formula & space group & case & theory & remark & result & experiment \\
\hline
Ag3 Ca2 Sn1 & R-3m & - & HISS+SOC & - & calculated band gap 0.0 eV & - \\
Hg3 Pb1 Te4 & P-43m & - & PET-MAD-S 1.6 (machine-learned potential) & - & formation energy -0.2 eV per atom & - \\
As1 Bi3 Se3 Te3 & R3m & using the Bi3SbSe3Te3 cell parameters & HSE06+D3(BJ) & - & calculated smallest direct gap 0.869 eV & - \\
Ca2 I1 P1 & P-3m1 & - & PBEsol & doubtful: two programs disagree under PBEsol & mean lattice thermal conductivity at 300 K 1.125 W/(m K); lattice thermal conductivity across the c axis at 300 K 1.322 W/(m K); lattice thermal conductivity along the c axis at 300 K 0.731 W/(m K); mean lattice thermal conductivity at 300 K with a single isotope of each element 1.129 W/(m K) & - \\
ZrSiO4 & I41/amd & +1% biaxial strain in the (110) plane & r²SCAN & - & energy relative to the unstrained cell 2.081 meV/atom; mean in-plane stress, positive in tension 3.243 GPa & - \\
B1 La1 N1 Pt1 & P4/nmm & - & HSE06 & - & calculated band gap 0.0 eV & band gap 0 eV (a metal, no gap) \\
S6 Se2 Sn1 W3 & P3m1 & - & rVV10 & - & formation energy -0.5 eV per atom & - \\
Cs1 Nb1 O3 & R3m & - & HSE06+BSE & - & binding energy of the lowest direct exciton 1.316 eV; energy of the lowest bright exciton 4.449 eV; refractive index at 589 nm with excitons 2.171 & - \\
ordered Mg0.5Zn0.5S & R3m & - & r²SCAN & without LO-TO splitting & highest zone-center phonon 364 cm⁻¹ & - \\
Ni3 Pt2 & R-3m & - & HISS & - & calculated band gap 0.0 eV & - \\
Al2 O6 W1 & P-31m & -1.2% biaxial strain parallel to (0001) & r²SCAN+D3(BJ)-ATM & - & lowest optical phonon at the zone centre (negative if imaginary) 272.4 cm⁻¹; mean electronic relative permittivity 4.820; long-wavelength refractive index (mean over directions) 2.195; birefringence (extraordinary less ordinary index) 0.176 & - \\
Cd4 S5 Te2 Zn3 & R3m & - & HSE06 & - & electron effective mass 0.14 electron masses & - \\
Cl3 Cs2 Tl1 & Immm & +1.5% (001) biaxial strain, out-of-plane dimension fixed & HSE06+BSE & - & binding energy of the lowest direct exciton 1.329 eV; energy of the lowest bright exciton 3.790 eV; refractive index at 589 nm with excitons 1.912 & - \\
La2 N1 Sn1 & R-3m & - & rev-vdW-DF2 & - & volume 26 Å³ per atom & - \\
Sc3HgGa2 & P4/mmm & - & optB88-vdW & doubtful: it includes the strain energy of another functional's geometry & formation energy -0.6 eV per atom & - \\
B2 Ni2 Ti1 & I4/mmm & - & SevenNet-l3i5 (machine-learned potential) & without LO-TO splitting & highest zone-center phonon 873 cm⁻¹ & - \\
Al1 Cu1 Ni4 P1 & P4/mmm & - & r²SCAN & - & volume 11 Å³ per atom & - \\
As1 Na2 O4 Y1 & P2/m & - & PBEsol & - & hole mass (harmonic mean over directions) 0.995 m_e; shear modulus (Hill average) 55.91 GPa; Young's modulus (Hill average) 139.8 GPa; Poisson's ratio (Hill average) 0.251; longitudinal speed of sound in a polycrystal 6.166 km/s & - \\
PtTlF6 & C2/m & - & r²SCAN & doubtful: it includes the strain energy of another functional's geometry & formation energy -1.7 eV per atom & - \\
ordered AlP0.5As0.5 & Pmc2_1 & - & HSE06 & - & calculated band gap 2.4 eV & - \\
Al2 Co2 Ti1 & I4/mmm & 4 GPa & PBEsol & - & lattice constant a 2.729 Å; lattice constant c 17.02 Å; density 5.758 g/cm³; mean distance to the nearest neighbour 2.483 Å; shortest distance from Co to its first shell of neighbours 2.383 Å; longest distance from Co to its first shell of neighbours 2.924 Å & - \\
Hg4SSeTe2 & R3m & - & Stillinger-Weber (force field) & - & shear modulus (Hill average) 16.23 GPa; Young's modulus (Hill average) 43.81 GPa; elastic constant C11 70.94 GPa; elastic constant C12 37.92 GPa; elastic constant C13 35.85 GPa; elastic constant C33 77.35 GPa & - \\
γ′-Ni3Al & - & - & SOGGA & - & lowest optical phonon at the zone centre (negative if imaginary) 220.1 cm⁻¹ & - \\
Mo1 Ru2 Si1 & P4/mmm & - & BEEF-vdW & - & density of states within about 0.2 eV of the Fermi level 0.620 states/eV per atom; mean Fermi velocity 4.987 10⁵ m/s & - \\